According to HSE06 on r2SCAN geometries, lanthanum interstitial in amorphous Y2Si2O7 (Fermi level at the middle of the band gap) (remark: not checked against measurements; a learned potential made the glass) has a most stable charge state of 3 e.
According to PBE0-D3(BJ)//ωB97X-D3(BJ), the vapor-phase oxidative addition (OA) step MoI4 + N2H4 → Mo(NH2)2I4 (remark: the same calculation in ωB97M-V missed its lab check on activation energies; a lower saddle may exist) has an enthalpy of the activated complex at 298 K relative to the separated-reactant asymptote (triplet route, elementary step 2 of 2) of 56.0 kJ mol⁻¹.
According to ωB97X-D3(BJ), the protonolysis reaction RuO(OH)F3(g) + H2O(g) → RuO(OH)2F2(g) + HF(g) has a first reactant's reacting Ru–F bond length of 1.86 Å, a Mayer bond index for the Ru-F bond that reacts in the first reactant of 0.79, a Hirshfeld charge q_Ru in reactant 1 of 0.97 e, a bond distance d(H–O) (reactant 2, reacting bond) of 0.96 Å and a Mayer bond index for the H-O bond that reacts in the second reactant of 1.00.
At the DFT-PBEsol level, Si at the coincidence interface of Ir(111) with TiN(001) (one solute atom per 1.02 nm², matched at 16:11 surface cells, rotated by 4.3°, TiN strained by 3.6% and 0.3%) (remark: not checked against measurements; an idealized interface, with no sites tried inside the TiN) shows an E_seg at the most favorable segregation site, relative to a substitutional site in bulk Ir (negative if bound) of -0.58 eV.